1. amorphous HfO2 surface with an OH density of 6.7 nm⁻², reaction O-H* + HfCl4 → O-HfCl3* + HCl at a full inhibitor layer of octylphosphonic acid (bound by OctPO3H2 + OH* → PC8H17O3* + H* + H2O; 5.0 per nm²), 1.19 nm² supercell, gas pressure 10 Pa: transition-state theory on r2SCAN+rVV10 (remark: not checked against measurements; a surface atom is drawn up, over an unknown barrier; from a constrained structure, not a true saddle; one patch of a glass that a learned potential made; the final products' energy is unknown; the reference layer relaxed to a lower form; with estimated vibrations) log10 of net reaction events per site per second at 150 °C, disregarding competing reactions -59.8, log10 of net reaction events per site per second at 250 °C, disregarding competing reactions -48.6, log10 of net reaction events per site per second at 350 °C, disregarding competing reactions -41.0
2. bare TiN(100), reaction C2H5S* → C2H4 + S* + H* at a full inhibitor layer of diethyl sulfide (bound by Et2S → C2H5S* + C2H5*; 2.2 per nm²), 1.78 nm² cell: RPBE//r2SCAN+rVV10 (remark: r2SCAN+rVV10 missed its lab check on layers' densities and losses) ΔE‡ 1.97 eV, reaction energy excluding product desorption 1.54 eV, energy of reaction to the separated products 0.96 eV, ΔE_des (gaseous product) -0.58 eV
3. amorphous SiO2 surface with an OH density of 4.1 nm⁻², reaction O-[C3H9Si]* + Ni(dmap)2 → O-Ni(dmap)* + [C3H9Si]dmap (Ni(dmap)2 = bis(1-dimethylamino-2-propoxo)nickel) at a full inhibitor layer of (dimethylamino)trimethylsilane (bound by SiMe3(NMe2) + H* → SiC3H9* + C2H7N; 2.8 per nm²), 1.45 nm² of surface per supercell: HSE06-D3(BJ)//r2SCAN+rVV10 (remark: not checked against measurements; a higher saddle may lie on the way; one patch of a glass that a learned potential made; the slab has a lower form) E_TS − E(separated reactants) 2.07 eV
4. bare W(110), reaction C8H10N* + H2O → PhNMe2 + OH* at a full inhibitor layer of N,N-dimethylaniline (bound by PhNMe2 → C8H10N* + ½ H2; 2.0 per nm²), 1.48 nm² cell: RPBE//r2SCAN+rVV10 (remark: r2SCAN+rVV10 missed its lab check on layers' densities and losses; a higher saddle may lie on the way; a lower path may exist) reaction barrier from the adsorbed state 1.83 eV, E_TS − E(separated reactants) 1.85 eV